Formula, System, Theory, Remark, "ΔE_B(O 1s, initial state) with respect to the pristine-film O average [eV]", "O 1s binding energy shift without final-state effects, relative to the same atom in the absence of the defect [eV]"
InGaZnO4 in a low-density amorphous state at 4.75 g/cm³, "O atom (bonded to 1 Ga and 3 Zn; 3.79 Å from the defect) at interstitial H (charge +1; as a hydroxyl; nearest metals In at 2.6 Å, In at 2.6 Å, Zn at 2.8 Å, In at 2.8 Å and Zn at 3.0 Å)", DFT-r2SCAN, "not checked against measurements; a learned potential made the glass; without the cell's charged background, about 0.2 eV higher per unit of positive charge; with the core hole its sign may differ", 0.41, 0.04